ordered YSc1.5Al0.5N3 [P3m1, no. 156] by SevenNet-l3i5 (machine-learned potential) -> ΔE_f -1.7 eV per atom
NiRb2O2 [I4/mmm, no. 139] by LAK (remark: doubtful: it includes the strain energy of another functional's geometry) -> ΔE_f -1.4 eV per atom
HfSi5C3Ge3 [Pm] by WC (remark: doubtful: it includes the strain energy of another functional's geometry) -> ΔE_f 0.2 eV per atom
Al2ScYN4 [R-3m, no. 166] by DFT (PBE) (remark: doubtful: it includes the strain energy of another functional's geometry) -> ΔE_f -1.5 eV per atom